DFT results

Task: estimate the r2SCAN on HSE06 geometries result for the (Si_{Hf}–Li_{i}) defect complex in monoclinic HfO2 (charge 0, spin 1/2, about C1 symmetry, nucleus: O with 1 Si at 1.64 Å and 2 Hf at 2.10 to 2.18 Å, 1.64 Å from the atom with the most spin) (remark: this charge is never the stable one).
Answer: e²qQ/h for ¹⁷O -2.70 MHz and local spin population from Voronoi analysis 0.053 electrons